Computed values

compound; system; functional; remark; reacting H-C distance at the transition state [Å]; reacting Hf-O distance at the transition state [Å]; reacting O-H distance at the transition state [Å]; reacting Hf-C distance at the transition state (shortest of 5) [Å]; reacting Hf-C distance at the transition state (longest of 5) [Å]
amorphous HfO2 with 6.7 OH per 100 Å² of surface; "reaction O-H* + HfCp2Me2 → O-Hf(C5H5)Me2* + CpH (HfCp2Me2 = bis(cyclopentadienyl)dimethylhafnium) at a full inhibitor layer of butanethiol (bound by BuSH + OH* → C4H9S* + H2O; 3.3 per nm²), less one molecule per cell,, 1.19 nm² surface unit cell"; r2SCAN+rVV10; one patch of a glass that a learned potential made; 1.37; 2.06; 1.28; 2.77; 3.86
amorphous SiO2 with 4.1 OH per nm²; "reaction O-H* + HfCp2Cl2 → O-Hf(C5H5)Cl2* + CpH (HfCp2Cl2 = dichlorobis(cyclopentadienyl)hafnium) at a full inhibitor layer of bis(dimethylamino)dimethylsilane (bound by SiMe2(NMe2)2 + H* → SiC4H12N* + C2H7N; 2.1 per nm²), 1.45 nm² cell"; r2SCAN+rVV10; "one patch of a glass that a learned potential made; the slab has a lower form"; 1.34; 2.33; 1.31; 2.51; 3.49